At the r2SCAN meta-GGA level, the (221) surface of SrRh (Pm-3m) shows a surface energy σ of 0.36 J/m^2.

At the r2SCAN meta-GGA level, the (20-1) facet of TaNb4S4 (Pm, No. 6) shows a surface energy σ of 1.25 J/m^2.